Simulation summary

Task: estimate the r2SCAN with HSE06 band edges result for vanadium incorporated on the aluminum sublattice in α-AlF3 (space group #167) (remark: a further charge may be stable; the carriers may be the host's own; a charge may not be stable; this method missed its lab check).
Answer: highest stable charge q 2 e

Task: estimate the HISS result for a defect pair of tin incorporated on the hafnium sublattice and lithium in an interstitial position in monoclinic HfO2 (net spin 0 μB at charge +1 and 1 μB at charge 0) (remark: one charge is never the lowest (negative U); the host also self-traps holes; from an extrapolated curve; such barriers missed their lab check, and real ones can be far lower).
Answer: Marcus hole-capture barrier, q = 0 2.45 eV

Q: What does r2SCAN on HSE06 geometries give for a defect pair of hafnium incorporated on the lanthanum sublattice and a vacancy on the oxygen sublattice in hexagonal La2O3 (space group #164) (charge -3, spin 1, on the O site with 4 La at a mean 2.39 Å, about Cs symmetry) (remark: the ground state is unsure)?
A: The spin population summed over all Hf atoms is 0.10 electrons, the spin population summed over all La atoms is 1.34 electrons and the spin population summed over all O atoms is 0.55 electrons.

Q: What does rev-vdW-DF2 give for the reaction Rh(CH2CHCHCH2)(Cp)* → Rh(CH2CHCCH2)(Cp)* + H* on Rh(111) precovered with 12.7 H per nm² (1.57 nm² cell) (remark: this method missed its lab check on clean surfaces' barriers; the barrier may be too high, as the path starts above the reactants' lowest state; it binds differently on the clean surface)?
A: The transition-state energy relative to that on the clean surface, both referenced to the gas phase is 1.87 eV.

Task: estimate the B3LYP-D4/C-PCM result for the second intermediate in the aqueous cleavage of the W-O bond of WO2(OH)-OWO2OH (a cluster model of WO3) by oxalic acid (3 further explicit waters, etchant at 1 mol/L, a path on which the metal first binds the new group; at this point: with the bond whole and a new group other than water on the metal).
Answer: internuclear distance of the scissile W–O bond to the leaving group 1.898 angstrom

Q: What does HSE06//r2SCAN+rVV10 give for AlN(10-10) with one fluorine (F) on each top Al and one H on each top N, in which 2.2 N per nm² are replaced by 3 F each (0.93 nm² cell) (remark: a rebuilt layer, which a real surface needn't reach)?
A: The E_vac(modified) − E_vac(unmodified), each relative to the potential deep in the slab is 0.29 eV.

Task: estimate the HSE06-D3(BJ)//r2SCAN+rVV10 result for the etch step *Cu + *OH + HCl(g) → *Cu-Cl + H2O(g) (HCl turning OH into H2O; once the site has reacted with 1 HCl) on bare Cu2O(111) (1.24 nm² cell) (remark: not checked against measurements; other bonds change too; the surface is metastable, as it has a lower form).
Answer: adsorption energy ΔE_ads of the unreacted species (more negative = more strongly bound) -0.54 eV, relative energy of the separated products (separated reactants = 0) -0.86 eV, energy of the separated products relative to the separated reactants for the best site found -0.85 eV, reaction energy before product desorption (relative to isolated reactants) -1.31 eV and desorption energy of the gas-phase product 0.45 eV

Task: estimate the GGA-PBEsol result for Be-Ti codoped zincblende AlN with 16.7% and 16.7% of the cations replaced, respectively (stress-free, one quasi-random Al32Be8Ti8N48 cell) (remark: not checked against measurements).
Answer: E − Ewz 40.7 meV per formula unit

Q: What does HSE give for an O atom (bonded to 2 Si at 1.62 to 1.68 Å with an angle of 118°; 3.1 Å from the defect's centre; 4.0 Å into the amorphous SiO2 from the interface at the Si face (0001) of 4H-SiC) at interstitial H (charge +1; 1.4 Å into the amorphous SiO2 from the interface at the Si face (0001) of 4H-SiC) in a stack of nitrided SiO2 on the (0001) and (000-1) faces of 4H-SiC (remark: one small model of the interface)?
A: The ground-state intrinsic atomic orbital (IAO) charge on the oxygen atom is -0.89 e.

Q: What does rev-vdW-DF2//r2SCAN+rVV10 give for the etch step *GaF + HF(g) → *GaF-F + H (on 1 O), where F is shared with Ga (HF splitting its H-F bond; once the site has reacted with 1 HF) on uncovered (010) surface of beta-phase Ga2O3 (1.37 nm² cell) (remark: not checked against measurements; a barrierless path may exist; a higher saddle may lie on the way; a lower path may exist; a surface atom is also pulled from its site; the molecule first splits at other atoms; the saddle covers only a later part of the step; the saddle covers only part of the step; the surface is metastable, as it has a lower form)?
A: The reverse activation energy is 0.15 eV.

Q: What does ωB97M-V/SMD//B3LYP-D4 with 12 explicit outer waters give for [Ca(C2O4)(OH)(H2O)5]⁻ in aqueous solution (pentagonal bipyramidal, singlet, ligand bound by 1 carboxyl O; ligand, in any protonation state: oxalate)?
A: The total charge on the outer waters from IAO population analysis is -0.29 e.

Q: What does r2SCAN + T-matrix and Boltzmann transport give for bismuth incorporated on the indium sublattice in cubic In2O3 (C2-symmetric In site, charge +2, no free-carrier scattering, 1e20 defects/cm³) (remark: this method missed its lab check on dopants that give free carriers; the defect's scattering is probably a little low)?
A: The lattice thermal conductivity (LTC) at T = 200 K is 20.1 W/m·K, the lattice thermal conductivity (LTC) at T = 400 K is 9.06 W/m·K and the lattice thermal conductivity (LTC) at T = 600 K is 6.09 W/m·K.

Task: estimate the r2SCAN on HSE06 geometries result for Au on Si's site next to interstitial Mn in diamond cubic Si (space group Fd-3m) (charge 0, spin 2, about Cs symmetry, nucleus: Si with 3 Si at 2.33 to 2.38 Å, 1 Au at 2.44 Å and 1 Mn at 2.77 Å, 2.77 Å from the atom with the most spin) (remark: sensitive to the k-mesh; the isotropic part lacks core polarization).
Answer: ²⁹Si a_iso -11.9 MHz and axial component b of the ²⁹Si hyperfine tensor (A∥ = a + 2b) -2.51 MHz

Task: estimate the RPBE result for a cluster of 2 Ti atoms on bare CoSi2(111) ending in Si-Co-Si (lowest form found, unreacted with the surface) (remark: the same calculation in r2SCAN+rVV10 missed its lab check).
Answer: Eb = [n E_adatom/slab − E_cluster/slab − (n − 1) E_slab]/n -0.95 eV, dissociation energy for loss of one atom as an isolated adatom -1.90 eV, ΔE per atom relative to bulk metal -0.24 eV and E_bind per atom, free-atom reference (positive = stable) 5.06 eV

Task: estimate the HSE06 on r2SCAN geometries result for a Ga atom (bonded to 4 O; 3.15 Å from the defect) at interstitial H (charge -1; as a hydroxyl; nearest metals In at 2.4 Å, Ga at 2.4 Å, Ga at 2.5 Å, Ga at 2.8 Å and Ga at 3.1 Å) in amorphous In-Ga oxide (In:Ga = 1:1) (remark: such values missed their lab check; a learned potential made the glass; it may ionize in a larger cell; metals trap two of the electrons, and in HSE06 such forms are almost never as stable as charge +1).
Answer: C_Q(⁷¹Ga) 16.6 MHz

Task: estimate the result of a mean-field microkinetic model on optB88-vdW//rev-vdW-DF2 (worse than guessing on published processes) for the Ru(Me-amd)2(CO)2/H2 thermal ALD process for Ru on Ru(0001) (doses: 10 Pa for 2 s then 100 Pa for 10 s, with 5 s purges, Me-amd: N,N'-dimethylacetamidinate) (remark: this model missed its lab check; the precursor already loosens a ligand as it lands; the model has no sink for the precursor's carbon, so any that stays limits growth; self-limited growth, with solid C favoured).
Answer: net areal density of Ru atoms added per cycle at 300 °C 1.8 atoms/nm²

Task: estimate the HSE06 on r2SCAN geometries result for an O atom (bonded to 1 In, 1 Ga and 1 Zn; 2.78 Å from the defect) at interstitial H (charge -1; as H on metal; nearest metals Ga at 1.6 Å, Zn at 2.6 Å, Ga at 2.8 Å, Zn at 2.9 Å and In at 3.0 Å) in amorphous mixed oxide of indium, gallium and zinc in the atomic proportions 1:2:1 (remark: such values missed their lab check; a learned potential made the glass; usually not the lowest form at this charge; includes a lasting rearrangement of the glass).
Answer: ¹⁷O quadrupole coupling C_Q (eQV_zz/h) 5.48 MHz

Q: What does HSE give for titanium incorporated on the tungsten sublattice in 2H-WS2 (net spin 0 μB at charge 0 and 1 μB at charge -1) (remark: such energies were too low in their lab check)?
A: The Eem^vert (e⁻ capture, initial q = 0) is 1.37 eV, the vertical photoionization energy for electron emission from charge state -1 is 1.39 eV, the vertical PL energy, valence band hole captured by the defect at q = -1 is 0.13 eV and the vertical photoionization energy for hole emission from charge state 0 is 0.14 eV.

Q: What does HSE06 ΔSCF on r2SCAN+rVV10 geometries give for a C atom (bonded to 2 H, N and C) of intact adsorbed BuNH2 on a-SiO2 (4.1 F/nm²) (coverage 0.69 per nm²) (remark: not checked against measurements; one small patch, and a learned potential made the glass; the surface is metastable, as it has a lower form)?
A: The core-level C 1s binding-energy shift (relative to C bonded to 2 H, N and C in gaseous BuNH2) is 1.36 eV.

Q: What does RPBE on rescaled r2SCAN geometries give for (111) cleavage through a layer of substitutional S on Cu sites in Cu (space group #225) (6.03 S per nm² or 1 per 3 primitive cells of the plane, neutral cell, cut between atomic planes 2.06 Å apart) (remark: not checked against measurements)?
A: The relaxed W_sep (total for the two surfaces) is 1.00 J/m².

Q: What does GGA-PBEsol give for anatase TiO2:Be,W (1 Be and 1 W at Ti sites, 16-formula-unit cell) (lowest arrangement found, stress-free, space group P1) (remark: not checked against measurements)?
A: The wavenumber of the lowest-lying optic mode at the Brillouin-zone centre (48-atom cell, no LO–TO splitting) is 68 cm-1 and the highest optic-mode wavenumber at the Brillouin-zone centre (cell of 48 atoms, LO–TO splitting omitted) is 964 cm-1.

Q: What does RPBE//rev-vdW-DF2 give for the reaction Co(CO)3(NO)* → Co(CO)3* + NO* on Al/Co-terminated CoAl(110) precovered with 4.4 CH3 per nm² (0.91 nm² cell) (remark: the barrier may be too high, as the path starts above the reactants' lowest state; the saddle has no imaginary mode on a rigid slab; the layer rearranges into a higher form than its reference, and a lower one may exist)?
A: The apparent activation energy relative to the gas-phase reactant is 0.20 eV.

Q: What does DD-r2SCAN give for As on O's site in monoclinic ZrO2 (space group P21/c) (on the O site with 4 Zr neighbours at a mean 2.21 Å, net spin 1 μB at charge +4 and 0 μB at charge +3) (remark: it has rearranged away from the named sites; one charge is never the lowest (negative U); the host also self-traps holes; such barriers missed their lab check, and real ones can be far lower)?
A: The classical hole trapping barrier from configuration-coordinate potential energy curves, defect charge +3 before capture is 0.41 eV and the Marcus hole-capture barrier, q = +3 is 0.36 eV.

Q: What does LAK on r2SCAN geometries give for a Zn atom (bonded to 4 O; 3.78 Å from the defect) at an O vacancy holding one H (charge +1; as H on metal; the missing O was bonded to 2 Ga and 1 Zn; nearest metals Ga at 1.8 Å, Zn at 2.0 Å, Ga at 2.8 Å, Ga at 3.5 Å and Ga at 3.6 Å) in amorphous Ga-Zn oxide (Ga:Zn = 1:1) (remark: such values missed their lab check; a learned potential made the glass)?
A: The zinc-67 quadrupolar coupling C_Q is 36.4 MHz.

Q: What does PBEsol on r2SCAN geometries give for Pt impurity in TiSi (space group #62) (rich limits set by the pure elements or spontaneous vacancies, ignoring other compounds) (remark: the same calculation in r2SCAN missed its lab check; this route is in doubt)?
A: The activation energy for Si-vacancy-mediated diffusion at equilibrium under Ti-rich conditions, referenced to the most stable site is 4.10 eV and the equilibrium activation energy for diffusion by the Si vacancy mechanism, relative to its most stable site (Si-rich limit) is 6.30 eV.

Task: estimate the HSE result for N on O's site next to a vacancy of Y in cubic Y2O3 (space group Ia-3) (charge -3, spin 1/2, on the Y site with 6 O at a mean 2.28 Å, about C1 symmetry).
Answer: spin population summed over all N atoms 0.91 electrons, spin population summed over all O atoms 0.08 electrons and spin population summed over all Y atoms 0.02 electrons

Task: estimate the r2SCAN+rVV10 result for a shorted thin-film capacitor of wurtzite-structured Al0.86Sc0.14N(0001) with N-terminated TaN(111) as top and bottom electrodes (8 cation planes thick, ordered alloy with zigzag chains of the rarer cation, rock-salt TaN strained to fit the film, abrupt single-domain model, at the interface that the polarization points toward) (remark: not checked against measurements; an electrode reconstructed).
Answer: areal number density of film Al to electrode N contacts 8.2 per nm², smallest interatomic separation between film-side Al and electrode-side N 1.92 angstrom, ⟨d⟩ of Al(film)–N(electrode) contacts 2.05 angstrom, areal number density of film Sc to electrode N contacts 4.9 per nm², smallest interatomic separation between film-side Sc and electrode-side N 2.35 angstrom and ⟨d⟩ of Sc(film)–N(electrode) contacts 2.51 angstrom

Task: estimate the transition-state theory with Eckart tunneling on r2SCAN-D4//ωB97X-D3(BJ) result for the gas-phase ligand exchange SiH2I2 + SiCl4 → SiHClI2 + SiHCl3 (remark: not checked against measurements).
Answer: log₁₀[k∞(100 °C)/(cm³ molec⁻¹ s⁻¹)] -38.9, log₁₀[k∞(200 °C)/(cm³ molec⁻¹ s⁻¹)] -33.9, log₁₀[k∞(300 °C)/(cm³ molec⁻¹ s⁻¹)] -30.7 and log₁₀[k∞(400 °C)/(cm³ molec⁻¹ s⁻¹)] -28.4

Task: estimate the r2SCAN+rVV10//rev-vdW-DF2 result for MoOCl4* → MoCl4* + O* on Mo(110) already carrying 10.7 × 10¹⁴ CO/cm² (1.12 nm² cell) (remark: the same calculation in rev-vdW-DF2 missed its lab check on clean surfaces' barriers; the layer rearranges into a higher form than its reference, and a lower one may exist; only an estimate, as no saddle converged; it binds differently on the clean surface; the top lies below the separated reactants or products).
Answer: transition-state energy relative to that on the clean surface, both referenced to the gas phase 5.75 eV

Q: What does r2SCAN on HSE06 geometries give for a defect pair of manganese incorporated on the gallium sublattice and fluorine in an interstitial position in α-GaN (charge +1, spin 1, about Cs symmetry, nucleus: Ga with 4 N at 1.93 to 2.01 Å, 3.24 Å from the atom with the most spin, mean of 2 alike) (remark: may be spin-contaminated; the isotropic part lacks core polarization; in a test radical the isotropic part was over 25% off the all-electron value)?
A: The ⁶⁹Ga isotropic hyperfine coupling is 29.6 MHz and the b(⁶⁹Ga) (axial hf term, A∥ = a + 2b) is 2.10 MHz.

Q: What does HSE give for ruthenium incorporated on the magnesium sublattice in ordered Mg0.125Zn0.875Se (space group #216) (an ordered alloy) (remark: less sure for a partly filled d or f shell; the host's gap may be too narrow)?
A: The trap level Et − Ev (+2/+1) is 0.46 eV, the trap depth Ec − Et (+2/+1) is 2.04 eV, the trap level Et − Ev (+1/0) is 0.95 eV, the donor ionization energy (+1/0) is 1.55 eV, the acceptor ionization energy (0/-1) is 1.95 eV and the trap depth Ec − Et (0/-1) is 0.55 eV.

Q: What does DD-PBE0 on r2SCAN geometries give for interstitial Mo in amorphous Ga2O3 (charge +5, Fermi level at mid-gap, mean over cells' lowest sites) (remark: not checked against measurements; a learned potential made the glass; charge or spin leaves the guest in some cells; an electronic state is unsure; this method may prefer other sites)?
A: The solution energy (atomic Mo reference) is -8.90 eV.